How well do first-principles methods describe spinel Co3Se4 (Fd-3m)?

Density. In the lab it is 6.166 g/cm³ (bornhardtite, calculated from X-ray cell). Calculations give 6.68 g/cm³ with r²SCAN+rVV10, 6.863 g/cm³ with DFT (PBE) and 6.58 g/cm³ with DFT (r2SCAN).